Simulation summary

We ran DFT-r2SCAN on a Mn-for-Hf substitution (Mn_Hf) in ordered Hf0.5Zr0.5O2 (space group #7) (total magnetization (μB): 3 for q = 0, 4 for q = -1) (remark: such values missed their lab check) and found that its relaxation energy (charge 0, from the geometry of charge -1) is 1.20 eV, its Huang Rhys factor (charge 0, from the geometry of charge -1) is 27, its effective phonon energy (charge 0, along the 0/-1 configuration coordinate) is 38 meV, its relaxation energy (charge -1, from the geometry of charge 0) is 1.42 eV, its Huang Rhys factor (charge -1, from the geometry of charge 0) is 39 and its effective phonon energy (charge -1, along the 0/-1 configuration coordinate) is 32 meV.

When interstitial Rh in monoclinic HfO2 (space group P21/c) (net spin 1 μB at charge +2 and 0 μB at charge +1) is calculated with DFT-r2SCAN (remark: such values missed their lab check), the relaxation energy (charge +2, from the geometry of charge +1) is 0.85 eV, the Huang Rhys factor (charge +2, from the geometry of charge +1) is 24, the effective phonon energy (charge +2, along the +2/+1 configuration coordinate) is 28 meV, the relaxation energy (charge +1, from the geometry of charge +2) is 0.93 eV, the Huang Rhys factor (charge +1, from the geometry of charge +2) is 24 and the effective phonon energy (charge +1, along the +2/+1 configuration coordinate) is 31 meV.

We ran DFT-r2SCAN on a N self-interstitial (N_i) in β-silicon nitride (space group #176) (total magnetization (μB): 1 for q = +2, 0 for q = +1) (remark: one charge would lose its carrier to a band; from an extrapolated curve; such values missed their lab check) and found that its relaxation energy (charge +2, from the geometry of charge +1) is 1.06 eV and its Huang Rhys factor (charge +2, from the geometry of charge +1) is 24.

When Cu on Ga's site in wurtzite GaN (space group P63mc) (net spin 3 μB at charge +1 and 2 μB at charge 0) is calculated with HISS (remark: such values missed their lab check), the relaxation energy (charge +1, from the geometry of charge 0) is 0.51 eV, the Huang Rhys factor (charge +1, from the geometry of charge 0) is 15, the effective phonon energy (charge +1, along the +1/0 configuration coordinate) is 28 meV, the relaxation energy (charge 0, from the geometry of charge +1) is 0.44 eV, the Huang Rhys factor (charge 0, from the geometry of charge +1) is 14 and the effective phonon energy (charge 0, along the +1/0 configuration coordinate) is 24 meV.

When Ru on Ga's site in zinc-blende GaSb (space group F-43m) is calculated with r2SCAN+rVV10 with HSE06 band edges (remark: an unsure finite-size correction; unreliable, as a larger cell changes the relaxation energy greatly), the relaxation energy (electron capture at charge +1) is 0.17 eV and the mean phonon energy (electron capture at charge +1) is 17 meV.

We ran HISS on a Ni-for-Si substitution (Ni_Si) in 3C-silicon carbide (space group #216) (total magnetization (μB): 2 for q = 0, 3 for q = -1) (remark: such values missed their lab check) and found that its relaxation energy (charge 0, from the geometry of charge -1) is 0.28 eV, its Huang Rhys factor (charge 0, from the geometry of charge -1) is 4.0, its effective phonon energy (charge 0, along the 0/-1 configuration coordinate) is 61 meV, its relaxation energy (charge -1, from the geometry of charge 0) is 0.29 eV, its Huang Rhys factor (charge -1, from the geometry of charge 0) is 4.0 and its effective phonon energy (charge -1, along the 0/-1 configuration coordinate) is 63 meV.

When the Fe interstitial (Fe_i) in alpha-quartz silica (space group #154) (spin-polarized, total moment 3 μB at charge state -1 and 2 μB at charge state -2, not the lowest-energy structure but a metastable one at charge state -2) is calculated with HISS (remark: from an extrapolated curve; such values missed their lab check), the relaxation energy (charge -2, from the geometry of charge -1) is 3.03 eV.

When the Si vacancy (V_Si) in sinoite (disilicon dinitride oxide) (spin-polarized, total moment 0 μB at charge state -2 and 1 μB at charge state -3, not the lowest-energy structure but a metastable one at charge state -3) is calculated with DD-r2SCAN (remark: a lower electronic state was found; such values missed their lab check), the relaxation energy (charge -2, from the geometry of charge -3) is 2.84 eV and the relaxation energy (charge -3, from the geometry of charge -2) is 3.82 eV.